Calculated properties

DFT (r2SCAN) predicts that Sc5ZrAl6 [Immm] has an average Bader volume per Sc atom of 12.5 Å^3, an average Bader volume per Zr atom of 19.0 Å^3 and an average Bader volume per Al atom of 24.6 Å^3.

DFT (r2SCAN) predicts that Hf6Rh5Zn [Immm] has a hyperbolic window width of 0.00 eV and a ⟨ε2^inter⟩ (800–2500 nm) of 44.

hybrid DFT (HSE06) gives Na2NpPuN4 [P2/m] a computed electronic band gap of 1.28 eV.

DFT (r2SCAN) gives Au4Zn2Sn3 [C2/m] a CIE L* of 89, a CIE a* of 1, a b* (CIELAB color) of 0.00 and a C*ab of 1.